PET-OMat-S (machine-learned potential) predicts that orthorhombic LaYRhPd (Amm2, No. 38) has a formation energy of -0.81 eV/atom.
MACE-MPA-0 (machine-learned potential) gives rhombohedral Sc2Ru3Ir (R-3m, No. 166) a formation energy of -0.45 eV/atom.
GGA-PBEsol predicts that Mg2CdZn2S5 (I-4m2) has a static dielectric constant of 8.2.
DFT-LDA gives tetragonal ordered GaAs0.5Sb0.5 (P4/nmm, No. 129) a calculated band-gap energy of 0.00 eV. Experimentally, GaAs0.5Sb0.5 (alloy, F-43m) has a band gap of 0.81 eV.
rVV10 predicts that rhombohedral Ag2HfI6 (R-3, No. 148) has a formation energy of -0.91 eV/atom.
PET-MAD-S 1.6 (machine-learned potential) gives tetragonal GaAl2P2Sb (I-4m2, No. 119) a volume per atom of 23.1 Å³/atom.
GGA-PBEsol gives Heusler TaNi2Al a volume per atom of 13.0 Å³/atom.
Stillinger-Weber (force field) gives trigonal ZnS (zinc(II) sulfide) (P3m1, No. 156) (+1.8% shear, axes [0001] and [1-100]) an E_strain of 0.412 meV atom⁻¹ and a shear stress τ of 0.376 GPa.
HISS gives tetragonal AgZnVO4 (I-4, No. 82) (remark: without LO-TO splitting) a maximum zone-center phonon frequency (no LO-TO splitting) of 926 cm-1.
GAM gives tetragonal HfRu2Ge (P4/mmm, No. 123) a volume per atom of 15.1 Å³/atom.
MACE-MPA-0 (machine-learned potential) gives tetragonal AuCu6Zn (P4/mmm, No. 123) a bulk modulus B of 128 GPa.
GGA-PBEsol gives monoclinic Cd3PbSn2S6 (Pm, No. 6) a crystallographic density Dx of 6.120 g/cc, an average nearest-neighbor distance ⟨dNN⟩ of 2.668 Å, a unit-cell parameter a of 5.751 Å, a lattice parameter b of 3.918 Å, a c-axis lattice parameter of 11.75 Å and an angle β between the conventional lattice vectors a and c of 93.14 °.
SG4 gives tetragonal MgZrN2 (I4_1/amd, No. 141) a volume per atom of 11.2 Å³/atom.
GGA-PBEsol gives orthorhombic ordered Ga0.25Al0.75Sb0.75As0.25 (Pmm2, No. 25) a formation energy of -0.16 eV/atom.
r²SCAN predicts that WZ indium monophosphide (-2.4% [11-20] uniaxial strain) has a lowest Γ-point phonon frequency excluding acoustic modes (imaginary reported as negative) of 52.63 cm-1.
HSE predicts that trigonal Ba3SSe2 (P-3m1, No. 164) (same cell size and shape as Pb3SSe2) has a calculated lowest direct bandgap of 2.442 eV.
PET-OMat-S (machine-learned potential) predicts that hexagonal YScAl6 (P-6m2, No. 187) (remark: without LO-TO splitting) has a maximum zone-center phonon frequency (no LO-TO splitting) of 311 cm-1.
r²SCAN gives Cd3HgSTe3 (P3m1) (remark: doubtful: the gap is so narrow that the bands may be inverted) a hole effective mass (harmonic mean over directions) of 0.116 m0.
r²SCAN gives trigonal Sr2CaMg6N6 (P-31m, No. 162) a volume per atom of 13.9 Å³/atom.
Hartree-Fock predicts that monoclinic In3AlN3As (Cm, No. 8) has a volume per atom of 16.7 Å³/atom.
GGA-PBEsol predicts that tetragonal ordered Mg0.5Cd0.25Zn0.25S (I-42m, No. 121) has a θD from the mean sound velocity of 299.0 K.
PET-OMat-S (machine-learned potential) predicts that rhombohedral ZnGePAs (R3m, No. 160) (at a pressure of 2 GPa) has a lowest Γ-point phonon frequency excluding acoustic modes (imaginary reported as negative) of 62.28 cm-1.
r²SCAN gives Zr3SiO8 (I-42m) a static dielectric constant of 21.1.
r²SCAN predicts that tetragonal SrAlSn3 (I4mm, No. 107) has a N(E) within ~0.2 eV of EF of 0.343 states/eV per atom, an intraband plasma frequency ωp (isotropic average) of 6.010 eV and a direction-averaged resistivity scaling figure of merit (ρ0λ) of 15.87 10⁻¹⁶ Ω m².